Calculated properties

ordered Hf0.5Ti0.5W3 [Cmmm]; SOGGA; near-Fermi-level density of states (DOS, window half-width ≈ 0.2 eV) 0.894 states/eV per atom
Gd3Na2InS6 [C2/m]; v2-sregTM; highest spin moment of any atom 6.792 Bohr magnetons